First-principles data

crystal & symmetry & case & functional & remark & result & experimental value \\
\hline
MnFeGa4O8 & F-43m & at 9 GPa & DFT (PBEsol) & doubtful & unit cell dimension a 8.192 angstrom; crystal density 6.254 g/cm³; mean nearest-neighbor separation 1.920 angstrom & - \\
BaNiInF7 & C2/c & - & PBE+U & - & largest atomic spin magnetic moment 1.840 μB & - \\
AlFeP2S6 & - & 2D sheet, uniaxial Δa/a0 = +2.4%, with a the shortest lattice vector & RPBE+U & - & largest atomic spin magnetic moment 2.985 μB & - \\
PbZnSSe & R3m & - & DFT (PBEsol) & doubtful: the cell is unstable against strain in DFT & C$_{11}$ 56.32 GPa; C$_{12}$ 35.80 GPa; C$_{13}$ 29.97 GPa; C$_{33}$ 67.36 GPa; C$_{44}$ -22.57 GPa & - \\
L10 NiFe & P4/mmm & - & WC & - & total magnetic moment per atom 1.63 Bohr magnetons per atom & Fe0.5Ni0.5 (alloy, Fm-3m): saturation moment per atom = 1.56 μB (single crystal, 300 K, disordered, volume magnetization) \\
B2 CoFe & - & - & WC & - & total magnetic moment per atom 2.22 Bohr magnetons per atom & saturation moment per atom = 2.35 μB (CuZn type, 0 K, ordered state) \\
CoNi$_{4}$Si$_{10}$ & C2/m & [010] axis strained uniaxially by +1.5% & DFT (PBE) & - & longest center-to-vertex distance in the Si coordination polyhedron 2.717 angstrom; mean ε$_{trans}$ -0.456 % & - \\
LuZn3PAs2 & P-6m2 & -1% uniaxial strain along [0001] & DFT-LDA & - & CBM effective mass 0.10 m0 & - \\
Sc4Ti3O12 & R-3 & - & DFT (PBE) & - & C$_{13}$ 118.4 GPa; C$_{33}$ 205.9 GPa; C$_{44}$ 115.9 GPa & - \\
ordered GaTe0.25Se0.25S0.5 & P3m1, no. 156 & - & SevenNet-l3i5+D3(BJ) (machine-learned potential) & without LO-TO splitting & maximum zone-center phonon frequency (no LO-TO splitting) 291 1/cm & - \\
AlB3N2As2 & P3m1 & - & MS2 & - & density of states N(E) averaged over approximately E$_{F}$ ± 0.2 eV 0.206 states/eV per atom & - \\
β-InGaO$_{3}$ & - & [010] axis strained uniaxially by -1% & PET-OMAD-S (machine-learned potential) & - & strain energy per atom 0.833 meV/atom; uniaxial normal stress (compression negative) -2.166 GPa & - \\
zinc blende MnAs & - & - & optB88-vdW & - & E$_{f}$ 0.21 eV atom⁻¹ & MnAs (hexagonal, P63/mmc): formation enthalpy = -57 kJ/mol (298 K) \\
AlB$_{3}$As$_{4}$ & Imm2 & - & r²SCAN+D3(BJ) & doubtful & density of states N(E) averaged over approximately E$_{F}$ ± 0.2 eV 0.041 states/eV per atom & - \\
BiSbTe3 & R3m & - & DFT-LDA & - & volume per atom 32.2 Å³ per atom & - \\
HgMg3S3Se & P3m1 & - & PBEsol+SOC & - & CBM effective mass 0.17 m0 & - \\